First-principles data

(110)-oriented AuC₂K surface (#123), 14.9 Å film by BEEF-vdW → ionization potential 5.17 eV
MoO₆RbTe (#149) by PET-MAD-S 1.6 (machine-learned potential) → shear modulus (Hill average) 20.03 GPa, Young's modulus (Hill average) 53.15 GPa, elastic constant C11 144.4 GPa, elastic constant C12 90.55 GPa, elastic constant C13 16.74 GPa, elastic constant C33 43.63 GPa
UNI (P4/nmm) by HSE06 → magnetic moment 0.67 μB/atom
indium arsenide (InAs), Mn incorporated on the In sublattice, 25% Mn by r2SCAN → lattice constant a 6.013 Å, mean distance from the doped site to its 4 nearest neighbours 2.502 Å, change in volume per atom -4.634 %